First-principles data

- orthorhombic GaB2N3 [Imm2], -0.8% biaxial strain in the (001) plane: PBEsol lowest optical phonon at the zone centre (negative if imaginary) 276.0 cm⁻¹, mean electronic relative permittivity 5.223, long-wavelength refractive index (mean over directions) 2.285
- HfS3 [P21/m]: PBE+D3(BJ) lowest optical phonon at the zone centre (negative if imaginary) 72.79 cm⁻¹
- BaSrSbCl [P4/mmm]: PBEsol lowest optical phonon at the zone centre (negative if imaginary) 18.21 cm⁻¹
- orthorhombic Al4PAs3 [Pmm2]: MACE-MPA-0 (machine-learned potential) lowest optical phonon at the zone centre (negative if imaginary) 91.20 cm⁻¹
- corundum-type indium(III) sulfide, +0.8% biaxial strain in the (0001) plane: MACE-MPA-0 (machine-learned potential) lowest optical phonon at the zone centre (negative if imaginary) 57.71 cm⁻¹
- rock-salt barium telluride [Fm-3m], -3% uniaxial strain along [111]: PBEsol lowest optical phonon at the zone centre (negative if imaginary) 94.71 cm⁻¹, mean electronic relative permittivity 6.415, long-wavelength refractive index (mean over directions) 2.533; vs experiment: unstrained BaTe (Fm-3m): refractive index 2.52 (at 535 nm); unstrained BaTe (rock-salt, Fm-3m): electronic permittivity 5.66
- wurtzite BeO [P63mc], +2.4% biaxial strain in the (10-10) plane, other dimensions held: MACE-MPA-0 (machine-learned potential) lowest optical phonon at the zone centre (negative if imaginary) 300.5 cm⁻¹
- hcp Cd [P63/mmc], at 6 GPa: LDA lowest optical phonon at the zone centre (negative if imaginary) 52.83 cm⁻¹
- trigonal BiInS2 [P3m1]: PET-OMAD-S (machine-learned potential) lowest optical phonon at the zone centre (negative if imaginary) 30.98 cm⁻¹
- rhombohedral GaCuSTe [R3m], +2% uniaxial strain along [0001]: PBEsol lowest optical phonon at the zone centre (negative if imaginary) 50.24 cm⁻¹
- hexagonal ScB5N6 [P-62m]: PET-OMAD-S+D3(BJ) (machine-learned potential) lowest optical phonon at the zone centre (negative if imaginary) -302.1 cm⁻¹
- cubic Pt3Ta [Pm-3m]: r2SCAN lowest optical phonon at the zone centre (negative if imaginary) 98.09 cm⁻¹
- orthorhombic titanium aluminide (TiAl) [Cmmm]: PET-OMAD-S (machine-learned potential) lowest optical phonon at the zone centre (negative if imaginary) 267.5 cm⁻¹
- indium(III) phosphide (InP), +0.8% uniaxial strain along [001]: PBEsol lowest optical phonon at the zone centre (negative if imaginary) 294.9 cm⁻¹
- gallium antimonide (GaSb), +2.4% biaxial strain in the (110) plane, other dimensions held: PBE+D4 (remark: doubtful: the pseudopotential, basis or grid may have caused an error) lowest optical phonon at the zone centre (negative if imaginary) 215.8 cm⁻¹
- MoP [P-6m2]: PET-OMat-S (machine-learned potential) lowest optical phonon at the zone centre (negative if imaginary) 370.8 cm⁻¹
- pyrite iron(II) disulfide [Pa-3]: PBE lowest optical phonon at the zone centre (negative if imaginary) 213.1 cm⁻¹
- trigonal AlMoTiC [P-3m1], +3% biaxial strain in the (0001) plane: PET-OMat-S (machine-learned potential) lowest optical phonon at the zone centre (negative if imaginary) 87.78 cm⁻¹
- InAl2 [I4/mmm]: PBE lowest optical phonon at the zone centre (negative if imaginary) 46.80 cm⁻¹
- tetragonal Cu2Sc [I4/mmm], +1.6% biaxial strain in the (001) plane: LDA lowest optical phonon at the zone centre (negative if imaginary) 152.7 cm⁻¹
- zinc-blende CdTe [F-43m], +3% biaxial strain in the (111) plane, other dimensions held: PBEsol lowest optical phonon at the zone centre (negative if imaginary) 125.9 cm⁻¹
- Pb2MoO5 [C2/m]: r2SCAN lowest optical phonon at the zone centre (negative if imaginary) 35.05 cm⁻¹, mean electronic relative permittivity 4.387, long-wavelength refractive index (mean over directions) 2.095; vs experiment: refractive index 2.226 (mean index)
- trigonal Sn4S5Se3 [P3m1]: LDA lowest optical phonon at the zone centre (negative if imaginary) 19.68 cm⁻¹
- wurtzite mercuric telluride [P63mc]: PBE lowest optical phonon at the zone centre (negative if imaginary) 18.23 cm⁻¹
- monoclinic scandium disilicate (Sc2Si2O7) [P21/m], on the lattice of Y2Si2O7: r2SCAN lowest optical phonon at the zone centre (negative if imaginary) -101.9 cm⁻¹, mean electronic relative permittivity 3.335, long-wavelength refractive index (mean over directions) 1.826; vs experiment: unstrained Sc2Si2O7 (thortveitite, C2/m): refractive index 1.809 (single crystal, at 589 nm, greatest principal value)
- Li2AgCl3 [C2/m]: SevenNet-0+D3(BJ) (machine-learned potential) lowest optical phonon at the zone centre (negative if imaginary) 50.74 cm⁻¹
- beta-lithium aluminide [Fd-3m], +1.5% biaxial strain in the (001) plane, other dimensions held: revPBE lowest optical phonon at the zone centre (negative if imaginary) 257.2 cm⁻¹
- tetragonal GaBa2SbO6 [P4/mmm], on the lattice of Ba2InSbO6: SevenNet-l3i5 (machine-learned potential) lowest optical phonon at the zone centre (negative if imaginary) -83.52 cm⁻¹
- Ga4As3Sb [Amm2]: PBEsol lowest optical phonon at the zone centre (negative if imaginary) 47.11 cm⁻¹
- SnCO4 [I-4], -2.4% biaxial strain in the (001) plane: PBE lowest optical phonon at the zone centre (negative if imaginary) 145.6 cm⁻¹, mean electronic relative permittivity 3.458, long-wavelength refractive index (mean over directions) 1.859, birefringence (extraordinary less ordinary index) 0.045
- tetragonal Hf4CN2 [I4/mmm]: PET-MAD-S 1.6 (machine-learned potential) lowest optical phonon at the zone centre (negative if imaginary) 130.7 cm⁻¹
- monoclinic Ga2InP3 [Cc]: PET-OMAD-S (machine-learned potential) lowest optical phonon at the zone centre (negative if imaginary) 58.84 cm⁻¹